Calculated properties

PBEsol run on orthorhombic MgYNO (Pmc21) (remark: doubtful) finished: hole mass (harmonic mean over directions) = 0.503 m_e
LDA run on CaTlSeI (R3m) finished: hole mass (harmonic mean over directions) = 0.386 m_e, shear modulus (Hill average) = 14.10 GPa, Young's modulus (Hill average) = 36.47 GPa, elastic constant C11 = 46.95 GPa, elastic constant C12 = 20.20 GPa